Computed values

Formula & Space group & Case & Theory & Valence band maximum below the vacuum level [eV] \\
\hline
BiGaTeO6 & P312 & (11-20) surface, ending in half a plane of O over half a plane of O and O, from the bulk band edges & r²SCAN & 6.73 \\
rhombohedral PtMgSr$_3$O$_6$ & R-3c, no. 167 & (10-11) facet, top layer Sr, then O, from the bulk band edges & r²SCAN & 3.99 \\
monoclinic Cu$_4$Gd$_4$Rb$_2$S$_9$ & C2/m, no. 12 & (001) facet, top layer S, then Gd, from the bulk band edges & HSE & 5.53 \\
Cu2Ga2TeS3 & C2 & (11-1) surface, ending in Ga over 2 S, from the bulk band edges & HSE & 5.83 \\